DFT results

PBEsol gives WGeO4 (Pnna) (+2% biaxial strain in the (001) plane, other dimensions held) an electron effective mass of 1.46 m_e. Experimentally, SiC (P63mc) has an electron mass of 0.36 m_e (4H, conductivity). HSE06 predicts that 4H-SiC (P63mc) has an electron effective mass of 0.34 m_e. r2SCAN+rVV10 predicts that monoclinic ordered Sn0.5Ge0.5Se (Pm) (uniaxial strain ε = -0.75% along [010]) has an electron effective mass of 0.34 m_e. r²SCAN predicts that C38H22 (P21/c) (remark: doubtful: the result may have an error that comes from the set-up or the analysis) has an electron effective mass of 3.26 m_e.